Simulation summary

4H-SiC(000-1) with all other sites capped by H, reaction BH2* → BH* + H* (decomposition of an adsorbed fragment; the group's H moves to a surface C atom that is two bonds from its site) at two neighbouring top atoms (C-BH2 and bare C), 0.98 nm² simulation cell by r²SCAN+rVV10 -> H-C distance at the transition state (a bond that the reaction forms) 1.47 Å, B-H distance at the transition state (a bond that the reaction breaks) 1.56 Å, lower bound on the transition state's imaginary frequency 1629 cm-1
In-Ga-Zn oxide (amorphous, 2:3:1 metal atomic ratio), O atom (bonded to 3 Ga at 1.86 to 1.91 Å), defect-free, melt-quenched sample 1 by DFT (r2SCAN) (remark: such values missed their lab check; a learned potential made the glass) -> quadrupole coupling C_Q of ¹⁷O 5.08 MHz, field-gradient asymmetry η 0.66